Computed values

Calculations on Cd$_{2}$Si$_{2}$As$_{3}$P (C2) with r²SCAN yield a G of 36 GPa and a modulus of elasticity of 94 GPa.
With r2SCAN+rVV10, we obtain for the (100) surface of MgHg2Se3 (Cmc21) a VBM depth below vacuum of 6.02 eV.
Calculations on the Cu$_{3}$GeS$_{4}$(100) surface (P$\bar{4}$3m) with r2SCAN+rVV10 yield a work function Φ of 5.65 eV.
With r²SCAN, we obtain for AlW$_{6}$O$_{15}$F$_{6}$ (R$\bar{3}$) a theoretical density of 6.40 g/cc, an energy relative to the most stable decomposition products of -13 meV atom⁻¹, a cohesive energy of 6.16 eV per atom and a N(E$_{F}$) of 0.16 per eV per atom.
Calculations on NaBiSe2 (R-3m) with HSE06 yield a calculated band-gap energy of 1.68 eV.
With Boltzmann equation in PET-MAD, on a structure that the potential relaxed and DFT didn't, we obtain for Zn$_{3}$As$_{2}$ (P$\bar{4}$2$_{1}$m) (temperature: 300) a coherence fraction κ$_{C}$/κ$_{L}$ at 300 K (MLIP, BTE) of 15.59 %, a four-phonon scattering fraction for heat-carrying phonons at 300 K (BTE, MLIP) of 10.5 %, a mean free path above which phonons carry half of the heat at 300 K (Boltzmann transport, machine-learned potential) of 22.3 nm, an a-axis lattice thermal conductivity at 300 K (BTE, machine-learned potential) of 1.49 W/m-K, a MLIP-based phonon thermal conductivity in the b direction at 300 K from Boltzmann transport theory of 1.49 W/m-K and a lattice thermal conductivity along [001] at 300 K obtained by solving the BTE with MLIP force constants of 1.71 W/m-K. When Zn3As2 (phase not stated) is measured, the thermal conductivity is 2.2 W/(m K) (300 K).
With r²SCAN, we obtain for Ca$_{2}$V$_{2}$O$_{7}$ (P4$_{1}$2$_{1}$2) a cell volume per atom of 13.6 Å³/atom.
With r²SCAN, we obtain for the (021) surface of Ni2RhIr2 (Cmcm) a specific surface energy of 2.38 J/m².
With Boltzmann equation in r2SCAN, we obtain for TaO(PO$_{4}$) (P4/n) a fraction of the phonon thermal conductivity carried by interband tunneling at 300 K (r2SCAN BTE) of 2.00 %, a ratio of largest to smallest principal lattice thermal conductivity at 300 K from the phonon Boltzmann equation at the r²SCAN level of 1.42, a smallest eigenvalue of the κ$_{L}$ tensor at 300 K (r2SCAN-BTE) of 8.97 W/m-K, an average phonon linewidth-to-frequency ratio at 300 K from the Boltzmann transport equation with r2SCAN of 1.30 % and an average κ$_{L}$ (r2SCAN, 300 K) of 11.48 W/m-K.
Calculations on Cu$_{4}$Si$_{5}$S$_{8}$ (I$\bar{4}$) with GGA-PBEsol (remark: with PBEsol standing in) yield an average ²⁹Si chemical shielding σ$_{iso}$ of 312 ppm.
Calculations on Zn$_{2}$PI (Pna2$_{1}$) (temperature: 300) with HSE06 yield a κ$_{L}$,c (300 K, BTE, HSE06) of 0.69 W/m-K.
Calculations on ZnGa$_{3}$GeP$_{5}$ (P1) (temperature: 300) with Boltzmann equation in PET-MAD, on a structure that the potential relaxed and DFT didn't yield an average phonon thermal conductivity at 300 K from Boltzmann transport with an ML potential of 50.33 W/m-K, a maximum directional lattice thermal conductivity κ$_{lat}$ at T = 300 K (BTE with MLIP force constants) of 51.46 W/m-K, a smallest principal value of the MLIP-based BTE lattice thermal conductivity tensor at 300 K of 49.33 W/m-K, a κ$_{L}$,max/κ$_{L}$,min at 300 K (MLIP, BTE) of 1.04, a direction-averaged LTC in the isotopically pure limit at 300 K (MLP-based phonon BTE) of 54.62 W/m-K and an avg. phonon linewidth/frequency (300 K, BTE, ML potential) of 0.70 %.
With r²SCAN, we obtain for InO (P63/mmc) a theoretical density of 6.59 g/cc, an energy relative to the most stable decomposition products of 97 meV atom⁻¹ and a N(E$_{F}$) of 0.03 per eV per atom.
Calculations on HMn2Y (C2/m) with r²SCAN yield a cell volume per atom of 15.8 Å³/atom.
With r²SCAN, we obtain for CuAu$_{2}$TaTe$_{4}$ (P$\bar{4}$2m) (temperature: 300) a r2SCAN BTE lattice thermal conductivity along c at 300 K of 2.33 W/m-K.
With HSE06, we obtain for Be$_{2}$Si$_{8}$C$_{9}$ (P$\bar{4}$m2) a calculated minimum direct band gap of 1.57 eV.
With r2SCAN+rVV10, we obtain for Au2Hg (Immm) an enthalpy of formation of 0.05 eV per atom.
Calculations on Ca3Mg6Sn2Si3 (P63/m) with HSE06 yield a calculated minimum direct band gap of 0.47 eV.
Calculations on Hg2Ta2O7 (Fd-3m) with r2SCANh, of the electrons alone, at long wavelengths yield an optical anisotropy Δn of 0.000 and a refractive index (RI) of 2.371.
With r²SCAN, we obtain for the Ir$_{2}$InSb(11$\bar{2}$0) surface (P$\bar{6}$m2) a specific surface energy of 1.44 J/m².
Calculations on the (112) surface plane of Zn2SnSiSb4 (I-4) with r²SCAN yield a specific surface energy of 0.57 J/m².
With r²SCAN, we obtain for the Cs$_{5}$SiBiAs$_{2}$(001) surface (Pnma) a specific surface energy of 0.18 J/m².
With r2SCAN with the gap of HSE06, with independent particles, we obtain for AlSi4C4N (Cmc21) a largest principal refractive index in the long-wavelength limit of 2.45 and a WDD single-effective-oscillator energy E$_{o}$ of 8.4 eV.
With r²SCAN, we obtain for Fe$_{3}$Pd$_{2}$ (P4/mmm) a cell volume per atom of 13.4 Å³/atom.